Within r²SCAN+rVV10, CHF3 adsorbed on a free sheet of graphene (coverage 0.77 per nm², intact) is found to have a minimum nonbonded C(ads)···C(surf) distance of 3.30 Å, a largest change in C-F bond length on adsorption of 0.002 Å and a largest change in C-H bond length on adsorption of 0.001 Å.